DFT results

## RbKAlF₅ (space group Pmmm, #47), Tl_{K}, site fraction 1/4
MACE-MPA-0 (machine-learned potential) results
substitution energy: 2.19 eV

## Hf₂Ge (space group I4/mcm, #140), Be_{Ge}, 12.5% Be doping
HISS results
density of states N(E) averaged over approximately EF ± 0.4 eV: 0.383 states/eV per atom

## CdIn₄Sb₄Se (space group Cm, #8)
PBEsol results
remark: doubtful: the k-mesh, or the interpolation on it, may be too coarse
cell parameter a: 7.874 Å
b lattice parameter: 4.605 Å

## ZrNbW₂N₄(112̄0) surface (space group P6̄m2, #187), film thickness 5.9 Å
r²SCAN results
density of states N(E) averaged over approximately EF ± 0.2 eV: 0.545 states/eV per atom

## BSiPN₄ (space group R3, #146)
HSE06 results
cell parameter a: 4.572 Å
c: 13.55 Å

## Sn₂Mo₂S₇Te (space group Cm, #8), Se_{S} (site 4 of 5), site fraction 1/28
r²SCAN results
density of states N(E) averaged over approximately EF ± 0.4 eV: 0.381 states/eV per atom

## IrSF, Ni substituting for Ir in a sheet, 1 in 12
HSE06 results
computed widest band gap in the vicinity of the Fermi level: 1.834 eV
net spin magnetic moment per cell: 1 Bohr magnetons
maximum local spin moment: 1.444 Bohr magnetons

## InAl₂BAs₄ (space group R3m, #160), As_{Al}⁰ (site 2 of 2), pure-element reservoirs, 32-atom supercell
MS-B86bl results
remark: doubtful: it includes the strain energy of another functional's geometry
formation energy E_f: 2.36 eV